Computed values

## cubic ScRh₃B in Pm3̄m
r²SCAN with the coupling to phonons results
linear specific heat coefficient γel (r2SCAN, incl. any SOC correction): 10.55 mJ/(mol K²)

## monoclinic Li₅Ag in C2/m
r²SCAN with the coupling to phonons results
linear specific heat coefficient γel (r2SCAN, incl. any SOC correction): 8.20 mJ/(mol K²)